r2SCAN-D4/SMD//B3LYP-D4 with no outer waters run on aqueous conversion of [Pb(C6H5N3)(H2O)4]²⁺ (roughly square pyramidal, singlet, ligand bound by 1 ring N, protonated at ring N) to [Pb(C6H5N3)(H2O)3]²⁺ (seesaw, singlet, ligand bound by 1 ring N, protonated at ring N), balanced by liquid water; ligand, in any protonation state: benzotriazole (remark: not checked against measurements) finished: standard ΔG at 25 °C = 2.8 kJ/mol
rev-vdW-DF2 run on H-covered In0.5Ga0.5P(001)-2×2, band of the scissor of PH2 bonded to P (one mode per cell) at the reacting site after the step PH3(g) + H* → PH2* + H2(g) (at a surface P atom; with one H on each dimer), 1.3 nm² supercell (remark: not checked against measurements; the product may have lower forms) finished: out-of-plane IR intensity per cell = 6.1 km/mol
r2SCAN+rVV10 run on metal–ferroelectric–metal stack (P4mm BaTiO3 (001) film, RhAl (001) electrodes with Rh termination, short-circuited), 16 cation planes thick, ending in TiO2 below and BaO above, CsCl-type RhAl strained to fit the film, abrupt single-domain model, polarized toward the top interface, planes counted from the interface that the polarization points away from (remark: not checked against measurements; the electrode is strained by up to 5.7%) finished: layer-averaged cation Bader charge (cation layer 1) = 2.17 e, layer-averaged cation Bader charge (cation layer 2) = 1.57 e, layer-averaged cation Bader charge (cation layer 3) = 2.28 e, layer-averaged cation Bader charge (cation layer 4) = 1.56 e, layer-averaged cation Bader charge (cation layer 5) = 2.29 e, layer-averaged cation Bader charge (cation layer 6) = 1.56 e
CCSD(T)//ωB97X-D3(BJ) run on gas-phase dissociative electron attachment e⁻ + Ga(allyl)Me2 → GaMe2⁻ + allyl (remark: not checked against measurements) finished: 0 K thermochemical threshold energy = 1.60 eV